| Compound | System | Functional | Remark | Intensity-weighted mean harmonic frequency [cm-1] |
|---|---|---|---|---|
| (101) surface of α-cristobalite SiO2 with 4.9 Q³ silanols/nm² | band of the Si-O stretch of OH bonded to Si (mixed with the bend of OH bonded to Si; motion of the slab's own bonds; the lower in wavenumber of 2 such; 3 modes per cell) at the reacting site before the step O-H* + Hf(MeCp)2Me(OMe) → O-Hf(MeCp)2Me* + MeOH, 1.6 nm² surface cell | DFT (PBEsol) | such values missed their lab check in r2SCAN+rVV10 | 894 |